Computed values

Formula, Space group, Case, Method, Remark, Result, expt.
ordered Na0.25Li1.75O, R-3m, -, MACE-MPA-0 (machine-learned potential), -, lowest zone-centre optic mode frequency (negative when imaginary) -79.63 1/cm, -
cubic SrTiO3, Pm-3m, -1% (111) biaxial strain, PBE, -, "lowest zone-centre optic mode frequency (negative when imaginary) -118.1 1/cm; relative permittivity εr (electronic contribution, averaged over directions) 6.329; polarization-averaged long-wavelength refractive index 2.516; birefringence Δn (ne − no) 0.012", "unstrained SrTiO3 (Pm-3m): electronic permittivity 6.1 (from refractive index squared), refractive index 2.409 (single crystal, at 589 nm); unstrained SrTiO3 (phase not stated): size of the birefringence 0.001 (single crystal, 99% 18O-substituted, ferroelectric, approximate low-temperature maximum, zero field, rotating analyzer)"
La2O2Se, P-3m1, -2% (0001) biaxial strain, PBE, -, lowest zone-centre optic mode frequency (negative when imaginary) 99.43 1/cm, -
ordered Sn0.5Ge0.25Si0.25, P-4m2, "ε_biax = +1% in the (001) plane, all other strains zero", MACE-MPA-0 (machine-learned potential), -, lowest zone-centre optic mode frequency (negative when imaginary) 66.24 1/cm, -
SrHBr, P4/nmm, -, PBE+D3(BJ), -, "lowest zone-centre optic mode frequency (negative when imaginary) 87.24 1/cm; relative permittivity εr (electronic contribution, averaged over directions) 3.979; polarization-averaged long-wavelength refractive index 1.995; birefringence Δn (ne − no) 0.010", -
LuAlO3, R-3c, -, PBEsol, -, "lowest zone-centre optic mode frequency (negative when imaginary) -76.19 1/cm; relative permittivity εr (electronic contribution, averaged over directions) 4.266; polarization-averaged long-wavelength refractive index 2.065; birefringence Δn (ne − no) -0.040", "LuAlO3 (Pnma): refractive index 1.94 (298 K, Ce-activated)"
CsHgIBr2, P4/mmm, -, PET-OMAD-S (machine-learned potential), -, lowest zone-centre optic mode frequency (negative when imaginary) 10.33 1/cm, -
ordered CdTe0.25S0.75, P-43m, +1.6% uniaxial deformation along [111], LDA, -, lowest zone-centre optic mode frequency (negative when imaginary) 45.14 1/cm, -
ordered InP0.5As0.5, P-4m2, at a pressure of 2 GPa, PBEsol, -, lowest zone-centre optic mode frequency (negative when imaginary) 51.51 1/cm, -
TiGeO4, Cmmm, -, PET-OMat-S (machine-learned potential), -, lowest zone-centre optic mode frequency (negative when imaginary) 74.07 1/cm, -
GaS, -, "ultrathin sheet, +4.8% in-plane biaxial strain", LDA, -, lowest zone-centre optic mode frequency (negative when imaginary) 67.27 1/cm, -
Ga2AlAs3, Imm2, -, GFN1-xTB (tight binding), -, lowest zone-centre optic mode frequency (negative when imaginary) 60.42 1/cm, -
Bi2FeAlO6, C2/m, -, SevenNet-0 (machine-learned potential), -, lowest zone-centre optic mode frequency (negative when imaginary) -195.3 1/cm, -
Mg3ZnSe4, Cmmm, -, SevenNet-0 (machine-learned potential), -, lowest zone-centre optic mode frequency (negative when imaginary) 57.76 1/cm, -
TiMo, Cmmm, -, EAM (force field), doubtful: it relaxed to a cell whose proportions differ from the given one's by over 8%, lowest zone-centre optic mode frequency (negative when imaginary) 115.0 1/cm, -
AsTaS4, Cmmm, -, PBE, -, lowest zone-centre optic mode frequency (negative when imaginary) -125.5 1/cm, -